In-Ga-Zn oxide (amorphous, 2:1:1 metal atomic ratio), O atom (neighbours Ga at 1.86 Å (which has 5 O), Zn at 1.87 Å (4 O), In at 2.05 Å (5 O); 2.51 Å from the defect) at an O vacancy (charge +2; the missing O was bonded to 2 In and 2 Zn; nearest metals Zn at 2.2 Å, Zn at 2.4 Å, In at 2.5 Å, In at 2.7 Å and Ga at 2.9 Å); r2SCAN ΔSCF (remark: not checked against measurements; a learned potential made the glass; includes a lasting rearrangement of the glass; without the cell's charged background, about 0.2 eV higher per unit of positive charge); ΔBE(O 1s) relative to the O mean in the defect-free film: 0.11 eV
polar orthorhombic Hf0.5Zr0.5O2 (space group 29) with cation-site Eu at 6.25% and compensating O vacancies on 1.56% of the O sublattice, stress-free, one quasi-random Hf15Zr15Eu2O63 cell; r2SCAN meta-GGA (remark: not checked against measurements); cell length a: 5.286 Å; b: 5.072 Å; c-axis length: 5.111 Å
oxygen interstitial (O_i) in a-In-Ga-Zn-O with In:Ga:Zn = 2:1:2, mean over sites; HISS (remark: a learned potential made the glass; not checked against measurements, and a related check on crystals missed); (0/2−) level's depth below the conduction band minimum: 1.15 eV; (0/2−) level relative to the valence band maximum: 2.07 eV
polar orthorhombic (Pca21) Hf0.5Zr0.5O2 with Ge on 6.25% of the cation sites, (001) film at +2% biaxial strain, one quasi-random Hf15Zr15Ge2O64 cell, single domain, axis 1 the long one and 3 along the polarization as counted from fluorite; r2SCAN+rVV10 (remark: not checked against measurements); C11: 188 GPa; C22: 356 GPa; C33: 344 GPa; C23: 118 GPa; C13: 50 GPa; C12: 61 GPa
first-formed intermediate in the aqueous reaction of H2F3⁻ with the SiO2 model cluster Si(OSiH3)2(OH)-OSiH3 that breaks the silicon–oxygen bond, 3 further explicit waters, etchant at 1 mol/L, associative path; at this point: adduct; ωB97M-V/SMD//B3LYP-D4; Wiberg bond index of the Si–O bond to the leaving group: 0.50; partial charge on the central Si from IAO population analysis: 1.89 e; IAO charge on the leaving O: -0.99 e; Si-F Wiberg bond order (new bond): 0.47
hydroxyl-terminated α-Al2O3(0001) (15.3 μ-OH/nm²), band of the Si-O stretch of O bonded to two Al and Si (mixed with the skeletal bend at Si bonded to two C, N and O; one mode per cell) at the reacting site after the step O-H* + SiMe2(NMe2)2 → O-SiMe2(NMe2)* + HNMe2, 1.4 nm² cell; DFT (PBEsol) (remark: not checked against measurements; the product may have lower forms; rough, from few k-points); infrared intensity per cell, sum of the two in-plane polarizations: 27 km/mol
CaSi (Cmcm, no. 63), vacancy on the silicon sublattice (VSi); r2SCAN meta-GGA (remark: this method missed its lab check on diffusion in compounds; uses lower magnetic states in which it wasn't relaxed); migration barrier along c: 0.68 eV; activation energy for diffusion along c (formation + migration), stoichiometric crystal at 300 °C: 2.09 eV
aqueous [Au(C2H3O2)(H2O)] complex, linear, singlet, ligand bound by 1 carboxyl O; ligand, in any protonation state: acetate; ωB97M-V/SMD//B3LYP-D4 with 12 explicit outer waters; summed IAO partial charge of the outer waters: 0.02 e